Calculated properties

| Crystal | Method | Remark | Gate insulator density ρ_ins [g/cm3] | Electronic dielectric constant of the gate insulator |
|---|---|---|---|---|
| amorphous Y0.7Ta0.3O1.8 on top of GaN | r2SCAN meta-GGA | a learned potential made the glass | 6.032 | 3.874 |
| amorphous Ta2O5 on top of InP | r2SCAN meta-GGA | a learned potential made the glass; this method failed its lab check | 6.855 | 3.909 |
| amorphous Tb0.8Si0.2O0.97N0.42 on top of ML MoS2 | r2SCAN meta-GGA | a learned potential made the glass; this method failed its lab check | 7.168 | 4.253 |
| amorphous Hf0.7Ta0.3O2.15 on top of ML MoSe2 | r2SCAN meta-GGA | a learned potential made the glass; this method failed its lab check | 8.324 | 4.123 |
| amorphous La0.8Ta0.2O1.7 on Si | r2SCAN meta-GGA | a learned potential made the glass; this method failed its lab check | 6.634 | 4.224 |
| amorphous Hf2Lu2O7 on 4H-SiC | r2SCAN meta-GGA | a learned potential made the glass | 9.002 | 3.816 |
| amorphous Si0.7Sr0.3O1.7 on top of GaN | r2SCAN meta-GGA | a learned potential made the glass | 2.895 | 2.362 |
| amorphous Zr0.7Ti0.3O1.45N0.36 on Si | r2SCAN meta-GGA | a learned potential made the glass; this method failed its lab check | 4.899 | 5.354 |
| amorphous Al2Sn2O7 on top of ML WSe2 | r2SCAN meta-GGA | a learned potential made the glass; this method failed its lab check | 4.814 | 3.376 |
| amorphous Ho0.7Mg0.3O1.35 on top of Si3Ge | r2SCAN meta-GGA | a learned potential made the glass; this method failed its lab check | 7.188 | 3.555 |
| amorphous Ga0.9Si0.1O1.55 on top of Si | r2SCAN meta-GGA | a learned potential made the glass; this method failed its lab check | 4.501 | 3.117 |
| amorphous Be0.6Hf0.4O1.4 on top of Ge | r2SCAN meta-GGA | a learned potential made the glass; this method failed its lab check | 6.359 | 3.496 |